Calculations on the gas-phase abstraction Rh(cod)Cp + Br → Rh(cyclo[CH2CH2CHCHCH2CHCHCH])Cp + HBr (cod: 1,5-cyclooctadiene) with ωB97X-D3(BJ) yield a Hirshfeld charge on the Rh in the first product of 0.35 e, a Br-H distance (new bond in the second product) of 1.42 Å, a Br-H Mayer bond order (new bond in the second product) of 0.99 and a Hirshfeld charge on the Br in the second product of -0.10 e.

With ωB97X-D3(BJ), we obtain for the gas-phase abstraction Rh(MeCp)(chd) + NH2 → Rh(cyclo[CH2CHCHCHCHCH])(MeCp) + NH3 (chd: 1,3-cyclohexadiene) a Hirshfeld charge on the Rh in the first product of 0.30 e, a N-H distance (new bond in the second product) of 1.01 Å, a N-H Mayer bond order (new bond in the second product) of 1.00 and a Hirshfeld charge on the N in the second product of -0.33 e.

Calculations on gas-phase Rh(Me-amd)(CO)$_2$ + O -> Rh(CH$_3$NC(CH$_2$)NCH$_3$)(CO)$_2$ + OH (Me-amd: N,N'-dimethylacetamidinate) with ωB97X-D3(BJ) yield a Hirshfeld charge on the Rh in the first product of 0.22 e, a O-H distance (new bond in the second product) of 0.98 Å, a O-H Mayer bond order (new bond in the second product) of 0.99 and a Hirshfeld charge on the O in the second product of -0.17 e.